| Compound | Case | Method | Remark | Lower limit of log10 of the uptake rate on oxidised Co over that on SiOCH at 150 °C | Upper end of the estimated range of log10 of the oxidized Co to SiOCH uptake rate ratio at 150 °C |
|---|---|---|---|---|---|
| wurtzite CoO(0001) with 5.7 bridging OH per nm² (a model of cobalt's native oxide) versus methylated amorphous SiO2 (a model of SiOCH), with 2.8 Si-CH3 and 1.4 OH per nm² | initial uptake of bis(ethylcyclopentadienyl)ruthenium after the inhibitor acetylacetone (enol) (100 Pa; a full layer wherever it stays), gas-phase precursor at a pressure of 10 Pa | transition-state theory on rev-vdW-DF2//r²SCAN+rVV10 (no better than guessing on published processes) | this method missed its lab check on sticking probabilities; first steps on ideal surfaces, not a film's selectivity; one patch of a glass that a learned potential made; the limits are for a further step that takes 1 s or no time; the slab may have a lower form; this approach missed its lab check on selectivity; this method nearly closes the oxide's gap; uptake on SiOCH may be too high; uptake on oxidised Co is rough | -13.8 | -10.9 |